Computed values

Within r²SCAN+rVV10, an unsupported (010) nanosheet comprising 6 cationic layers of m-Hf₀.₅Zr₀.₅O₂ (P21/c) (Hf/Zr alternating plane by plane, 2×1 in-plane cell, unpassivated) (remark: not checked against measurements) is found to have an average metal–oxygen bond distance for surface O bonded to 2 cations of 1.98 Å, an average net atomic charge (Bader) of surface oxygen with 2 cation neighbors of -1.24 e, an average metal–oxygen bond distance for surface O bonded to 4 cations of 2.23 Å and an average net atomic charge (Bader) of surface oxygen with 4 cation neighbors of -1.37 e. a t-ZrO₂ (001) slab in vacuum (P42/nmc, 8 cation layers) (Miller indices referred to a 3.6 × 3.6 × 5.2 Å cell, clean surface) was studied in r²SCAN+rVV10 (remark: not checked against measurements), where its average metal–oxygen bond distance for surface O bonded to 2 cations equals 2.03 Å and its average metal–oxygen bond distance for surface O bonded to 4 cations equals 2.25 Å. Within r²SCAN+rVV10, a free-standing (011) film of 3 cation layers cut from polar orthorhombic (Pmn21) HfO2 (indexed on a 3.4 × 5.1 × 3.8 Å cell, bare, faces named by its polarization as cut) (remark: not checked against measurements; the film left that phase as it relaxed, and what it became depends on the search) is found to have an avg. O bond length (O CN = 2, positive polar face) of 1.98 Å, a mean Bader charge of 2-coordinate oxygen at the positively polarised face of -1.22 e, an avg. O bond length (O CN = 3, positive polar face) of 2.13 Å, a mean Bader charge of 3-coordinate oxygen at the positively polarised face of -1.33 e, an avg. O bond length (O CN = 4, positive polar face) of 2.19 Å and a mean Bader charge of 4-coordinate oxygen at the positively polarised face of -1.35 e. a free-standing (100) film of 3 cation layers cut from brookite (Pbca) TiO2 (indexed on a 9.2 × 5.4 × 5.1 Å cell, bare) was studied in r²SCAN+rVV10 (remark: not checked against measurements), where its mean d(M–O_2c) on the higher-E_vac face equals 1.82 Å, its mean atoms-in-molecules (AIM) charge per O atom bonded to 2 cations at the face whose vacuum level lies higher equals -1.04 e, its mean d(M–O_3c) on the higher-E_vac face equals 1.96 Å and its mean atoms-in-molecules (AIM) charge per O atom bonded to 3 cations at the face whose vacuum level lies higher equals -1.17 e.